Calculated properties

DD-r2SCANH with spin-orbit coupling predicts that GdFeO3-type barium zirconium sulfide has a smallest vertical gap relative to the band gap Eg, both from DD-r2SCANH of 0.00 eV. DD-r2SCANH gives CoAlO3 [C2/m] a smallest vertical gap relative to the band gap Eg, both from DD-r2SCANH of 0.17 eV. DD-r2SCANH with spin-orbit coupling predicts that SrZn2P2 [P-3m1] has a smallest vertical gap relative to the band gap Eg, both from DD-r2SCANH of 0.09 eV. DD-r2SCANH with spin-orbit coupling gives alpha-PbO2-type GeO2 [Pbcn] a smallest vertical gap relative to the band gap Eg, both from DD-r2SCANH of 0.00 eV. DD-r2SCANH with spin-orbit coupling predicts that half-Heusler TaIrSn has a smallest vertical gap relative to the band gap Eg, both from DD-r2SCANH of 0.81 eV. DD-r2SCANH with spin-orbit coupling predicts that Hg2CdZnS4 [P-4] has a smallest vertical gap relative to the band gap Eg, both from DD-r2SCANH of 0.00 eV. DD-r2SCANH with spin-orbit coupling predicts that Ca5Cu2Ga2As4S2 [R3m] has a smallest vertical gap relative to the band gap Eg, both from DD-r2SCANH of 0.00 eV. DD-r2SCANH with spin-orbit coupling predicts that Pt2SiP6 [P21/c] has a smallest vertical gap relative to the band gap Eg, both from DD-r2SCANH of 0.11 eV. DD-r2SCANH with spin-orbit coupling predicts that NaYP2S6 [C2] has a smallest vertical gap relative to the band gap Eg, both from DD-r2SCANH of 0.02 eV. DD-r2SCANH with spin-orbit coupling predicts that ZnGa2SnN4 [Pc] has a smallest vertical gap relative to the band gap Eg, both from DD-r2SCANH of 0.00 eV. DD-r2SCANH with spin-orbit coupling gives Ba7I2F12 [P-3m1] a smallest vertical gap relative to the band gap Eg, both from DD-r2SCANH of 0.00 eV. DD-r2SCANH gives T2-MgAl2C2 a smallest vertical gap relative to the band gap Eg, both from DD-r2SCANH of 1.34 eV.